Calculated properties

formula	space group	case	functional	remark	result
Ag2SbSeTe2	Cmc2_1	-	PET-OMat-S (machine-learned potential)	-	cell volume per atom 32.9 Å3/atom
Cd4HgS4Se	P1	-	r²SCAN	-	lattice constant a 4.200 Å; lattice parameter b 5.931 Å; unit cell dimension c 11.11 Å
C6N2Ti7W	Pm	hafnium on the titanium site (site 1 of 7), 1/14 substitution	PET-OMAD-S (machine-learned potential)	-	substitution energy 0.22 eV
CoNiRu	C2/m	-	r²SCAN	-	net magnetic moment μ 1.05 μB per atom
Ba2CuO3	Immm	Br substituting for O (next to 2 Cu), 1 in 15	PBEsol	-	substitution energy 2.40 eV
Ag2Cu7	P-31m	-	HSE06	doubtful: it includes the strain energy of another functional's geometry	formation energy 0.08 eV per atom
AlCo5Ga4	P4/mmm	-	LDA	doubtful: it includes the strain energy of another functional's geometry	formation energy -0.40 eV per atom
CrPt6Ga	P4/mmm	neutral Cr-on-Ga antisite, 32-atom cell	r²SCAN	-	N(E) within ~0.4 eV of EF 0.942 states/eV per atom; spin polarization around the Fermi energy 41.15 %; total spin magnetic moment of the cell 15.12 μB; largest local magnetic moment (spin contribution) 3.276 μB